Calculated properties

Crystal  Case  Method  Directionally averaged tensile surface stress [N/m]
scheelite ScVO4 (001) surface  terminated by 2 O over ScV  r2SCAN meta-GGA  2.3